Calculations on triclinic V4BiLiO12 (space group P-1) with r2SCAN meta-GGA yield an atomic volume of 11.9 Å³/atom.